Calculated properties

Ti5Sb3 (P63/mcm), (10-12) surface by r2SCAN meta-GGA -> work function 4.08 eV